compound  system  theory  remark  raw formation energy of an added H atom with respect to H2 at 0 K [eV]
Pt(111)/w-Al0.67Sc0.33N(0001)/Pt(111) capacitor in short circuit  8 cation planes thick, ordered alloy with zigzag chains of the rarer cation, fcc Pt strained to fit the film, abrupt single-domain model, polarized from bottom to top, with one added H atom in the layer of cation plane 3 from the bottom, one per 55 Å², neutral cell  PBEsol with a finer k-mesh on r2SCAN+rVV10 geometries  not checked against measurements  0.35